Calculated properties

BaMnFeAs2 in I-4m2, neutral iron vacancy (V_Fe), cell size N_atoms = 25 by r²SCAN+rVV10 => density of states within about 0.4 eV of the Fermi level 0.588 states/eV per atom, spin polarisation near the Fermi level -1.77 %, net spin moment of the cell 31.44 μB, largest spin moment on one atom 3.917 μB
La2Ni3RhGe4 in C222, Al substituting for Ge (site 1 of 3), 1 in 12 by PBEsol => density of states within about 0.4 eV of the Fermi level 0.619 states/eV per atom
Au3Sn2Sb2 in C2/m by HSE06 => density of states within about 0.2 eV of the Fermi level 0.353 states/eV per atom
PdAu4In2 in Cmmm, neutral indium antisite on the gold site (In_Au) (site 2 of 2), cell size N_atoms = 28 by r²SCAN => mean outward shift of the defect site's first shell of neighbours 0.017 Å, largest shift of a host atom 0.137 Å